r2SCAN+rVV10 gives the etch step (*Si)2(*SiBr)SiBr + HBr(g) → (*Si)(*SiBr)SiBr2 + *SiH (HBr breaking the Si-Si back bond) on mono-Br-terminated Si(100)-(2×1) (one Br bonded to each dimer atom) (1.18 nm² surface cell) (remark: this method missed its lab check on barriers; a higher saddle may lie on the way; other bonds change too) an activation energy from the adsorbed state of 2.17 eV, a transition-state energy relative to the separated reactants of 1.96 eV and a highest overall barrier between any state and a later state on the energy profile of 2.17 eV. rev-vdW-DF2//r2SCAN+rVV10 predicts that the reaction SiMe2(nOct)(NMe2) → SiMe2(nOct)* + NMe2* (SiMe2(nOct)(NMe2) = (dimethylamino)dimethyl(octyl)silane) on clean (110) surface of molybdenum (1.54 nm² supercell) (remark: r2SCAN+rVV10 missed its lab check on barriers; crowded by its periodic images) has an activation barrier from the adsorbed state of 0.62 eV and a transition-state energy relative to the separated reactants of -1.20 eV. HSE06 ΔSCF on r2SCAN+rVV10 geometries predicts that a C atom (in C5H9N2, which has no bond to the surface; bonded to H and 2 N) of reacted 1,3-dimethylimidazol-2-ylidene (turned into C5H9N2 (with H from the slab, with no bond to the surface)) on SiO2 (amorphous, 4.1 surface OH per nm²) (coverage = 0.69/nm2) (remark: not checked against measurements; one small patch, and a learned potential made the glass; the surface is metastable, as it has a lower form; other products may be lower) has a core-level C 1s binding-energy shift (relative to C bonded to 2 N in gaseous IMe) of 2.93 eV. RPBE-D3//r2SCAN+rVV10 gives Cl2 on an initially clean (10-10) surface of GaN (coverage 1.01 per nm², reacted: split into Cl (on N) and Cl (on Ga), 1 Cl-Cl bond opened) (remark: not checked against measurements; other products may be lower) a reactive adsorption energy from the gas (negative if exothermic) of -2.90 eV.